Simulation summary

α-cristobalite SiO2(101) with 2.4 OSiMe3 and 2.4 OH per nm², C atom (in a molecule with no bond to the surface; bonded to 3 H and C; one of 8 alike) of intact adsorbed Hf(NEt2)4, coverage 0.61 per nm² by PBEsol ΔSCF on r2SCAN+rVV10 geometries (remark: its lab check passed, but had no case like this; one of several forms of this termination) => core-level C 1s binding energy (from the vacuum level of the adsorbate-free surface, calibrated to one measured line) 289.35 eV
clean (001)-oriented monoclinic HfO2 surface, C atom (bonded to H, 2 C and Ru; one of 8 alike) of intact adsorbed RuCp2, coverage 0.95 per nm² by PBEsol ΔSCF on r2SCAN+rVV10 geometries (remark: its lab check passed, but had no case like this; the surface is metastable, as it has a lower form; a bond of the surface opens) => core-level C 1s binding energy (from the vacuum level of the adsorbate-free surface, calibrated to one measured line) 290.74 eV